First-principles data

## SrGe₂P₂ (R3̄m, No. 166), +1.5% uniaxial strain along [0001], other dimensions held
DFT (LDA) results
density of states within about 0.2 eV of the Fermi level: 0.072 states/eV per atom

## Hg₃Zn₅S₇Se (P3m1, No. 156)
DFT (r2SCAN) results
energy of formation: -0.63 eV/atom